Simulation summary

When monoclinic Rb$_3$TaH$_8$ (rubidium tantalum hydride) in C2/c is calculated with r²SCAN, the cohesive energy with spin-orbit coupling is 2.64 eV/atom.